Computed values

DFT (r2SCAN) run on YbB12 (Fm-3m), (001) surface, 3.7 Å film finished: surface energy γ = 3.8 J/m^2
MS-PBEl run on La3AlO (Cmcm), (100) surface, 7.6 Å film (remark: doubtful: it includes the strain energy of another functional's geometry) finished: surface energy γ = 0.8 J/m^2